Calculated properties

At the HSE06 (relaxed in HSE06) level, low-density a-InGaZnO4 (4.75 g/cm³) with interstitial H (sample-averaged, Fermi level at the conduction band minimum (n-type limit), ½H2 reference) (remark: a learned potential made the glass; the activation energy is too high, to judge by measurements) shows a lowest formation energy plus long-range migration barrier (charge +1) of 0.64 eV.